{"compound": "crystalline IrPt on amorphous ZrO2 with 4.5 O/nm² between them", "method": "r²SCAN", "remark": "a learned potential made the glass", "work function of the parted electrode [eV]": 6.434, "unrelaxed work of separation [J/m²]": 2.313}
{"compound": "cubic SrZrO₃ (110) covered by rhombohedral MgTiO₃ (101̄4)", "method": "r²SCAN+rVV10", "work of separation [J/m²]": 1.33, "shortest distance across [Å]": 1.90, "interface dipole [eV]": 1.00}
{"compound": "AlGaP (62.5% Al)/GaP interface on a (001) GaP substrate", "method": "HSE06 + spin-orbit coupling", "electron barrier from the first layer into the second [eV]": 0.376, "hole barrier from the first layer into the second [eV]": -0.363, "calculated first layer's gap [eV]": 2.206, "calculated second layer's gap [eV]": 2.218}
{"compound": "TiO2-ended BaTiO₃ (001) with a Co (0001) overlayer", "method": "r²SCAN+rVV10", "remark": "this method failed a lab check: a work of adhesion's change between two substrates", "work of separation [J/m²]": 1.71, "work of adhesion (at most twice the metal's surface energy) [J/m²]": 1.71, "contact angle [degrees]": 109}
{"compound": "PbHf₀.₅Ge₀.₅O₃/BiScO₃ interface on a (001) NdScO₃ substrate", "method": "a dielectric-dependent hybrid + spin-orbit coupling", "hole barrier from the first layer into the second [eV]": -0.012, "calculated first layer's gap [eV]": 3.257, "calculated second layer's gap [eV]": 3.494}
{"compound": "Sn-ended CaSnO₃ (010) with a Ni (001) overlayer", "method": "r²SCAN+rVV10 with HSE06 band edges", "electron barrier [eV]": 1.43}
{"compound": "P6/mmm AlB2(0001) on I-42m Zr3GeO8(001)", "method": "r²SCAN+rVV10 with HSE06 band edges", "remark": "this method failed a lab check: a barrier's change between two metals on one substrate", "electron barrier [eV]": 1.23, "hole barrier [eV]": 4.49}
{"compound": "tetragonal PbTiO₃ (100)/cubic ZnAl₂O₄ (100)", "method": "r²SCAN+rVV10 with HSE06 band edges", "valence offset (film less substrate) [eV]": 1.55, "conduction offset (film less substrate) [eV]": -1.63}
{"compound": "tetragonal MgGeAs₂ (110)/tetragonal CdSiAs₂ (110), fit 2", "method": "r²SCAN+rVV10 with HSE06 band edges", "remark": "this method missed its lab check", "valence offset (film less substrate) [eV]": -0.04, "conduction offset (film less substrate) [eV]": 0.02}
{"compound": "La in place of Ti at the interface of C54-TiSi2(010) on Si(001)", "system": "1.35×10¹⁴ per cm²", "method": "r²SCAN", "remark": "a lone dopant may differ; an idealized interface; this method failed its lab check", "electron barrier [eV]": 0.23, "hole barrier [eV]": 0.55}
{"compound": "crystalline W on an Al₂O₃ substrate, with 4.5 O/nm² at the interface", "method": "r²SCAN", "remark": "a learned potential made the glass; this method failed its lab check", "effective work function [eV]": 4.483}
{"compound": "GaAsSb (68.75% Sb)/InAlAs (43.75% In) interface on a (001) InP substrate", "method": "HSE06 + spin-orbit coupling", "electron barrier from the first layer into the second [eV]": -0.013, "hole barrier from the first layer into the second [eV]": 0.889, "calculated first layer's gap [eV]": 0.652, "calculated second layer's gap [eV]": 1.528}
{"compound": "In₀.₂₅Al₀.₇₅P₀.₁₂₅Sb₀.₈₇₅/Al₀.₈₁₂₅Ga₀.₁₈₇₅As₀.₁₂₅Sb₀.₈₇₅ interface on a (001) GaSb substrate", "method": "HSE06 + spin-orbit coupling", "electron barrier from the first layer into the second [eV]": -0.006, "hole barrier from the first layer into the second [eV]": 0.044, "calculated first layer's gap [eV]": 1.388, "calculated second layer's gap [eV]": 1.425}
{"compound": "F-43m GaSb(110) on P-1 Mg2V2O7(001)", "method": "r²SCAN+rVV10 with HSE06 band edges", "valence offset (film less substrate) [eV]": 3.68, "conduction offset (film less substrate) [eV]": 0.07}
{"compound": "tetragonal CuBSe₂ (110)/orthorhombic Ba₂ZnAs₂ (110)", "method": "r²SCAN+rVV10 with HSE06 band edges", "valence offset (film less substrate) [eV]": -1.11, "conduction offset (film less substrate) [eV]": 0.12}
{"compound": "Pnma YScO3(001) on Fm-3m Ag(110)", "method": "r²SCAN+rVV10", "remark": "this method missed its lab check", "static permittivity of the film along the normal": 24.0}
{"compound": "cubic C (111) covered by hexagonal LaSeF (0001)", "method": "r²SCAN+rVV10", "shortest distance across [Å]": 1.97}
{"compound": "hexagonal InN (101̄0) contacted by hexagonal Tl (101̄0)", "method": "r²SCAN+rVV10 with HSE06 band edges", "remark": "this method failed a lab check: a barrier's change between two metals on one substrate", "electron barrier [eV]": -0.50, "hole barrier [eV]": 1.18}
{"compound": "InAlP (25% In)/InGaP (50% In) interface on a (001) GaAs substrate", "method": "HSE06 + spin-orbit coupling", "electron barrier from the first layer into the second [eV]": 0.228, "hole barrier from the first layer into the second [eV]": -0.337, "calculated first layer's gap [eV]": 2.049, "calculated second layer's gap [eV]": 1.940}
{"compound": "monoclinic HfSe₃ (101) contacted by hexagonal Pt₂Si₃ (101̄0)", "method": "r²SCAN+rVV10 with HSE06 band edges", "remark": "this method failed a lab check: a barrier's change between two metals on one substrate", "electron barrier [eV]": 0.83, "hole barrier [eV]": 0.00}
{"compound": "largely disordered LaZr on a ZrO₂ substrate", "method": "r²SCAN", "remark": "a learned potential made the glass", "work function of the parted electrode [eV]": 2.842, "unrelaxed work of separation [J/m²]": 4.680}
{"compound": "hexagonal NiAs (101̄0) covered by tetragonal Ba₂Nb₅O₉ (001)", "method": "r²SCAN+rVV10", "work of separation [J/m²]": 1.30, "shortest distance across [Å]": 3.20, "contact potential [eV]": -3.36}
{"compound": "Ca-ended CaSnO₃ (010) with a Ni (111) overlayer", "method": "r²SCAN+rVV10", "spacing [Å]": 2.19}
{"compound": "AlAsP (68.75% P)/GaP interface on a (110) GaP substrate", "method": "HSE06 + spin-orbit coupling", "electron barrier from the first layer into the second [eV]": 0.621, "hole barrier from the first layer into the second [eV]": -0.278, "calculated first layer's gap [eV]": 1.875, "calculated second layer's gap [eV]": 2.218}
{"compound": "Si₃N₄–InGaAs₂ interface", "method": "r²SCAN", "remark": "a learned potential made the glass; this method failed its lab check", "insulator density [g/cm³]": 2.773, "insulator's optical permittivity": 3.871}
{"compound": "tetragonal SnO (001) covered by cubic Rh (100)", "method": "r²SCAN+rVV10", "shortest distance across [Å]": 2.79, "interface dipole [eV]": 0.85}
{"compound": "rhombohedral Ba₂NF (101̄4) covered by tetragonal Hf₂Si (211)", "method": "r²SCAN+rVV10", "shortest distance across [Å]": 2.04, "interface dipole [eV]": 3.21}
{"compound": "WO₃ (1̄01) with an Ir (001) overlayer", "method": "r²SCAN+rVV10", "remark": "this method failed a lab check: a work of adhesion's change between two substrates", "work of separation [J/m²]": 0.82, "work of adhesion (at most twice the metal's surface energy) [J/m²]": 0.82, "contact angle [degrees]": 140}
{"compound": "hexagonal BN (0001) covered by hexagonal Si₃N₄ (101̄0)", "method": "r²SCAN+rVV10", "work of separation [J/m²]": 0.58, "shortest distance across [Å]": 1.99, "interface dipole [eV]": 1.73}
{"compound": "trigonal Si₃N₄ (101̄0) contacted by orthorhombic Cr₃C₂ (001)", "method": "r²SCAN+rVV10 with HSE06 band edges", "remark": "this method failed a lab check: a barrier's change between two metals on one substrate", "electron barrier [eV]": 3.91, "hole barrier [eV]": 2.23}
{"compound": "TaNi₃/ZnO (101̄0) stack", "method": "r²SCAN with HSE06 band edges", "remark": "this method failed its lab check", "electron barrier [eV]": -0.13, "hole barrier [eV]": 2.63}
{"compound": "tetragonal MgGeP₂ (100)/orthorhombic BaPbO₃ (011)", "method": "r²SCAN+rVV10 with HSE06 band edges", "valence offset (film less substrate) [eV]": -0.13, "conduction offset (film less substrate) [eV]": 1.44}